Computed values

LAK predicts that a (11-20) slab of ordered Sc0.5Al0.5N (roughly 8 Å in thickness, corresponding to a {110} face of the cubic parent) has a calculated bandgap energy of 1.2 eV.
DFT (PBEsol) predicts that Nb substituting for Ti (Nb_Ti) in Ti2ZrN3 in I4/mmm, tetragonal (1 out of 10) has a substitutional energy of 1.2 eV.
DFT (PBEsol) gives a (100) slab of BaCa2As2 in Cmc2_1, orthorhombic (9.3-Å-thick slab) an ionization potential of 3.1 eV.
DFT (PBE) gives a neutral missing Ti atom (Va_Ti) in VTiSi2 in Pmmm, orthorhombic (32-atom host supercell) a mean density of states in a window of roughly ±0.4 eV centred on E_F of 0.723 states/eV per atom.
DFT (PBEsol) predicts that Al6As2PSb3 in Pmm2, orthorhombic has an effective mass of electrons of 0.29 m_e.
PBEsol+D3 predicts that a neutral interstitial H atom (H_i) in ZnTe in I-4m2, tetragonal (+1.6% biaxial strain in the (001) plane, 32-atom supercell) has a total spin moment per cell of 1 μ_B and a largest local spin magnetic moment μ_spin of 0.414 μ_B.
PET-OMat-S+D3(BJ) (machine-learned potential) predicts that Cd substituting for Bi (Cd_Bi) in NaBiF4 in R-3m, rhombohedral (1 out of 4) has a substitutional energy of 2.5 eV.
MACE-MPA-0 (machine-learned potential) gives a neutral missing Ge atom (v_Ge) in A15 Cr3Ge (chromium-rich, 32 atoms/cell) a formation energy of 2.7 eV.